Simulation summary

PBEsol+SOC gives manganese niobate (MnNb2O6) (C2/m) a magnetic moment per atom of 0.6 Bohr magnetons per atom.
OFR2 gives Li3CoO4 (Cmmm) (remark: not the ground state) a highest spin magnetic moment among all atomic sites of 1.101 μB.
GGA-PBEsol gives Sc2Co3Ir (R-3m) a mean density of states in a window of roughly ±0.4 eV centred on EF of 1.225 states/eV per atom and a maximum zone-centre phonon frequency ω_max of the modelled cell of 318.3 cm⁻¹.
BLYP predicts that ZrRu2Si (Fm-3m) (uniaxial [001] strain of -2%) has an E(ε) − E(0) of 5.765 meV/atom and a uniaxial stress (tension positive) of -5.924 GPa.
PET-OMAD-S+D3(BJ) (machine-learned potential) predicts that CdHgZn2S4 (P3m1) has a lowest ω_opt(Γ) (< 0 if imaginary) of 22.70 cm⁻¹, a Tr(κL)/3 at 300 K of 1.900 W m⁻¹ K⁻¹, a lattice thermal conductivity perpendicular to the c axis at 300 K of 2.484 W m⁻¹ K⁻¹, a lattice thermal conductivity κL along c at 300 K of 0.732 W m⁻¹ K⁻¹ and an orientation-averaged phonon thermal conductivity at 300 K for isotopically pure material of 1.960 W m⁻¹ K⁻¹.
EAM (force field) predicts that TaTiMo2 (C2/m) has a bulk modulus of 199 GPa.
GGA-PBEsol predicts that K2NaAgO2 (P-4m2) (remark: doubtful) has a static dielectric constant of 25.
GGA-PBEsol predicts that rhombohedral barium bismuthate (R-3) (+1.12% shear deformation between [1-100] and [0001]) (remark: doubtful: the cells may differ in a second way, such as a distortion that only some of them made, so their differences needn't come from the stated change) has a lowest ω_opt(Γ) (< 0 if imaginary) of 48.32 cm⁻¹.
GGA-PBEsol gives CaPd3B (P4mm) a ΔHf of -0.6 eV per atom.
MACE-MPA-0 (machine-learned potential) gives Zr3NbO8 (P-43m) an atomic volume of 12 Å^3/atom.
r2SCAN0 gives BaMg2As2 (Fddd) a theoretical Eg (direct) of 2.313 eV.
HSE06 hybrid DFT gives Pt10SiGe (P-1) (remark: doubtful: the cells may differ in a second way, such as a distortion that only some of them made, so their differences needn't come from the stated change) an atomic volume of 15 Å^3/atom.